Q: What does r2SCAN meta-GGA give for Sn substituting for Al (site 3 of 3) in Al6As5Sb [P-4m2] (1 in 12)?
A: The energy of substitution is 1.8 eV.

Task: estimate the AM05 result for Ag_{Ca} (site 2 of 2) in two-layer pseudowollastonite (calcium metasilicate) (1 out of 6).
Answer: total magnetic moment per cell 0.999 Bohr magnetons and largest local spin magnetic moment μ_spin 0.460 Bohr magnetons

Q: What does WC give for BPd3 [P6322]?
A: The electronic DOS in a window of about ±0.4 eV centered on the Fermi energy is 0.374 states/eV per atom.

Task: estimate the r2SCAN meta-GGA result for the (010) face of As3GaIn3P [Cm] (t_film = 8.4 Å).
Answer: E_surf 0.6 J/m2